DFT results

wurtzite GaN (space group P63mc), Mn on Ga's site, net spin 3 μB at charge +1 and 4 μB at charge 0; HSE06 (remark: such values missed their lab check); relaxation energy in charge state +1, from the equilibrium geometry of charge state 0: 0.59 eV; S_HR in charge state +1, from the geometry of charge state 0: 11; accepting-mode phonon energy ħΩ for charge state +1, along the +1/0 configuration coordinate: 49 meV; relaxation energy in charge state 0, from the equilibrium geometry of charge state +1: 0.71 eV; S_HR in charge state 0, from the geometry of charge state +1: 13; accepting-mode phonon energy ħΩ for charge state 0, along the +1/0 configuration coordinate: 51 meV